Simulation summary

compound	functional	remark	result
reaction of adsorbed Al(CH₃) with adsorbed H to form adsorbed Al and adsorbed CH₄ on Ru(101̄1)	harmonic transition-state theory on rev-vdW-DF2	this method missed its lab check on barriers; a lower path, on which other bonds change too, may exist	lg(kf/s⁻¹) at 200 °C, site-normalised, unit coverages -5.2; lg(kf/s⁻¹) at 300 °C, site-normalised, unit coverages -2.0; lg(kf/s⁻¹) at 400 °C, site-normalised, unit coverages 0.2; log10 of the reverse rate constant in s⁻¹ at 300 °C, per site at unit coverages 2.1
reaction Mo(EtCp)* → Mo(cyclo[C(CH2CH2)CHCHCHCH])* + H* on Mo(110)	harmonic transition-state theory on optB88-vdW//rev-vdW-DF2	the same calculation in rev-vdW-DF2 missed its lab check on barriers	200 °C forward rate constant, log10(k/s⁻¹) 5.8; 300 °C forward rate constant, log10(k/s⁻¹) 7.0; 400 °C forward rate constant, log10(k/s⁻¹) 7.8; log10 of the reverse rate constant in s⁻¹ at 300 °C, per site at unit coverages 3.8